DFT results

MACE-MPA-0 (machine-learned potential) predicts that Hf<sub>2</sub>NbRh<sub>6</sub>Zn<sub>3</sub> (No. 71) (under uniaxial strain of -2.25% in the [010] direction) has a volume of 15.2 Å^3/atom.
PBEsol predicts that VAs4 (C2/c) has a formation energy from the elements of -0.14 eV per atom.
BEEF-vdW gives CdHfAs2 (R-3m) a N(E) within ~0.2 eV of E<sub>F</sub> of 0.285 states/eV per atom and an average electron speed at the Fermi level of 5.239 10⁵ m/s.
HSE06 predicts that Sr<sub>3</sub>SSe<sub>2</sub> (No. 164) has a volume of 29.7 Å^3/atom.